DFT results

In2Zn3Si3N8 (Pm), uniaxial strain ∥ [100]: -1% / PET-OMAD-S (machine-learned potential) / elastic strain energy 0.770 meV atom⁻¹ / uniaxial stress (+ tensile, − compressive) -2.125 GPa
Zn2SSe (P-4m2), +1.5% biaxial strain in the (001) plane / rVV10 / elastic strain energy 2.231 meV atom⁻¹ / average in-plane normal stress (+ tensile, − compressive) 1.103 GPa
Ni2Co2FeAl3 (I4mm), uniaxial strain ∥ [100]: +1.6% / MACE-MPA-0 (machine-learned potential) / elastic strain energy 1.937 meV atom⁻¹ / uniaxial stress (+ tensile, − compressive) 3.320 GPa
ordered Cd0.5Zn0.5O (Pmc21), +0.75% (010) biaxial strain / PBE+D3(BJ) / elastic strain energy 0.485 meV atom⁻¹ / average in-plane normal stress (+ tensile, − compressive) 0.814 GPa
Al6ZnPd (Pmmm), uniaxial strain ∥ [100]: -3% / PET-MAD-S 1.6 (machine-learned potential) / elastic strain energy 4.432 meV atom⁻¹ / uniaxial stress (+ tensile, − compressive) -3.391 GPa
Ti2CaO4 (Cmcm), uniaxial strain ∥ [010]: -0.8% / PET-OMat-S (machine-learned potential) / elastic strain energy 0.396 meV atom⁻¹ / uniaxial stress (+ tensile, − compressive) -1.536 GPa
epsilon-FeSi, -0.8% (001) biaxial strain / r2SCAN meta-GGA / elastic strain energy 2.246 meV atom⁻¹ / average in-plane normal stress (+ tensile, − compressive) -4.144 GPa
InGaS2 (R3m), -1% biaxial strain in the (0001) plane / MACE-MPA-0+D3(BJ) (machine-learned potential) / elastic strain energy 1.727 meV atom⁻¹ / average in-plane normal stress (+ tensile, − compressive) -1.186 GPa
ordered Sn0.25Ge0.75 (R3m), (0001)-plane biaxial strain: +1%, cell clamped out of plane / GFN1-xTB (tight binding) / elastic strain energy 2.405 meV atom⁻¹ / average in-plane normal stress (+ tensile, − compressive) 1.422 GPa
ordered ZnGe0.5Si0.5N2 (P21), [001], [010] shear strain component = +2.25% / r2SCAN meta-GGA / elastic strain energy 1.830 meV atom⁻¹ / shear component of the stress tensor 2.400 GPa
Ti3NbO8 (P2/m), -1% (010) biaxial strain / MACE-MPA-0 (machine-learned potential) / elastic strain energy 2.016 meV atom⁻¹ / average in-plane normal stress (+ tensile, − compressive) -2.932 GPa
Cd2Pb3Se5 (C2/m), (001)-plane biaxial strain: +2%, cell clamped out of plane / r2SCAN meta-GGA / elastic strain energy 7.924 meV atom⁻¹ / average in-plane normal stress (+ tensile, − compressive) 2.391 GPa
KNaTaNbO6 (Pmmm), -1.6% biaxial strain in the (100) plane / DFT (PBEsol) / elastic strain energy 10.88 meV atom⁻¹ / average in-plane normal stress (+ tensile, − compressive) -8.697 GPa
BiSbSeTe2, 2D form, uniaxial strain of +1.5% in the sheet plane, transverse to the shortest primitive vector / r2SCAN meta-GGA / elastic strain energy 1.391 meV atom⁻¹ / in-plane uniaxial stress (+ tensile, − compressive) 0.967 N/m
GeSi2N4 (P21/m), (001)-plane biaxial strain: +2%, cell clamped out of plane / DFT-LDA (remark: doubtful) / elastic strain energy 14.07 meV atom⁻¹
Zn3CaO4 (R3m), uniaxial strain ∥ [11-20]: -3.6% / SevenNet-l3i5 (machine-learned potential) / elastic strain energy 5.239 meV atom⁻¹ / uniaxial stress (+ tensile, − compressive) -3.527 GPa
BaCl2 (Pnma), -2.25% biaxial strain in the (100) plane / MACE-MPA-0 (machine-learned potential) / elastic strain energy 4.907 meV atom⁻¹ / average in-plane normal stress (+ tensile, − compressive) -1.180 GPa
InSc6N7 (R-3m), +2.25% strain along [11-20], no Poisson relaxation / DFT (PBE) / elastic strain energy 6.739 meV atom⁻¹ / uniaxial stress (+ tensile, − compressive) 8.277 GPa
ordered In0.25Al0.75Sb (Amm2), uniaxial strain ∥ [001]: +2% / PET-OMAD-S (machine-learned potential) / elastic strain energy 1.884 meV atom⁻¹ / uniaxial stress (+ tensile, − compressive) 0.987 GPa
K2NiF4-type SnSr2O4 (I4/mmm), +1% (001) biaxial strain / rigid-ion Morse (force field) / elastic strain energy 2.072 meV atom⁻¹ / average in-plane normal stress (+ tensile, − compressive) 2.159 GPa
Bi6TeSe5 (P3m1), +2% (0001) biaxial strain / PET-OMat-S+D3(BJ) (machine-learned potential) / elastic strain energy 3.110 meV atom⁻¹ / average in-plane normal stress (+ tensile, − compressive) 0.861 GPa
MnSe (R-3m), (0001)-plane biaxial strain: +2%, cell clamped out of plane / WC (remark: doubtful: it includes the strain energy of another functional's geometry) / elastic strain energy 23.43 meV atom⁻¹
sillimanite (Al2SiO5), -0.8% (100) biaxial strain / rigid-ion Morse (force field) / elastic strain energy 1.311 meV atom⁻¹ / average in-plane normal stress (+ tensile, − compressive) -2.632 GPa
ordered Hg0.5Zn0.5Se0.5Te0.5 (R3m), -2% (10-10) biaxial strain / PET-MAD-S 1.6 (machine-learned potential) / elastic strain energy 5.589 meV atom⁻¹ / average in-plane normal stress (+ tensile, − compressive) -1.584 GPa